Computed values

methyl-functionalized amorphous SiO2 (model of SiOCH) with 2.8 Si-CH3/nm² and 1.4 OH/nm², pentakis(dimethylamido)tantalum adsorbed on a full inhibitor layer of bis(dimethylamino)dimethylsilane (bound by SiMe2(NMe2)2 + H* → SiC4H12N* + C2H7N; 0.7 per nm²), 10 Pa gas pressure, 1.45 nm² cell by transition-state theory on HSE06-D3(BJ)//r2SCAN+rVV10 (remark: not checked against measurements; one patch of a glass that a learned potential made; the slab may have a lower form; with estimated vibrations) -> log10(θ) at adsorption-desorption equilibrium for the intact molecule, 250 °C, reactions ignored -8.6
a-Si3N4 with an areal density of 4.3 per nm² for NH2 and 4.3 per nm² for NH, bis(ethylcyclopentadienyl)ruthenium adsorbed on a full inhibitor layer of pivalic acid (bound by tBuCOOH + NH2* → C5H9O2* + NH3; 3.4 per nm²), 10 Pa gas pressure, 1.16 nm² cell by transition-state theory on optB88-vdW//r2SCAN+rVV10 (remark: not checked against measurements; one patch of a glass that a learned potential made; the slab has a lower form; with estimated vibrations) -> log10(θ) at adsorption-desorption equilibrium for the intact molecule, 250 °C, reactions ignored -7.0